Computed values

## zinc-blende GaP [F$\bar{4}$3m, No. 216], Zn$_{Ga}$-Cd$_{Ga}$, charge -1, spin 1/2, about Cs symmetry, nucleus: P with 3 Ga at 2.33 to 2.35 Å and 1 Cd at 2.51 Å, 4.07 Å from the atom with the most spin
HSE06 results
Voronoi atomic spin population ρ: 0.088 electrons
s-projected spin magnetization within the atom's PAW sphere: 0.003 electrons
p-orbital spin population in the atom's PAW sphere: 0.053 electrons